Calculations on α-NaSbS2 with r2SCAN yield a crystal density of 3.56 g/cc, an E_compound − E_competing phases of -55 meV per atom and an energy of cohesion of 3.19 eV atom⁻¹. Experiment gives NaSbS2 (β, NaCl type, high-temperature modification, Fm-3m) a density of 3.6 g/cm³ (X-ray density).